{"compound": "MgFeAu", "space_group": "Amm2", "system": "pressurized to 5 GPa", "method": "r2SCAN", "total DOS at the Fermi energy [states/eV per atom]": 0.459, "spin polarization near the Fermi level [%]": -35.16, "largest local magnetic moment (spin contribution) [μ_B]": 3.006}
{"compound": "Fe2Co2PtNi", "space_group": "Amm2", "system": "(001) biaxial strain, ε = +1%", "method": "MACE-MPA-0 (machine-learned potential)", "cell volume per atom [Å3/atom]": 12.3}